Computed values

formula	symmetry	case	method	result
ZnGeSiO5	P1	-	r2SCAN	computed least direct gap 3.07 eV
Mg3Te2S	P42/mmc	-	HSE06	computed least direct gap 2.66 eV; computed band gap with spin-orbit coupling 2.59 eV
Mo3B4O15	Pm	-	HSE06	computed least direct gap 3.95 eV
Mg6ReO8	Fm-3m	-	HSE06	computed least direct gap 3.30 eV
PdS2O7	P21/c	-	HSE06	computed least direct gap 2.09 eV; computed band gap with spin-orbit coupling 2.10 eV
LuZrO3F	Pc	-	r2SCAN	computed least direct gap 4.26 eV
AlTaO4	C2/m	-	HSE06	computed least direct gap 6.08 eV
InRuO4	P2/c	-	HSE06	computed least direct gap 2.29 eV
Sn2GeO4	I4/mcm	-	r2SCAN+rVV10	computed least direct gap 1.46 eV
Ga2TaO5	Pc	-	r2SCAN	computed least direct gap 1.81 eV
V3O4	I41/amd	-	HSE06	computed least direct gap 1.43 eV; density 4.83 g/cm³; energy above competing phases 4 meV/atom
La2SiO5	C2/c	treated as non-magnetic	r2SCAN	computed least direct gap 5.13 eV
CoGaGeO5	Cc	-	r2SCAN+U	computed least direct gap 2.33 eV
α-BeSO4	-	-	HSE06	computed least direct gap 9.35 eV
MgBeTe2	I-42d	-	HSE06	computed least direct gap 2.86 eV; computed band gap with spin-orbit coupling 2.58 eV; density 4.35 g/cm³; energy above competing phases 39 meV/atom
Ba3YWAs5	P-1	-	r2SCAN	computed least direct gap 0.94 eV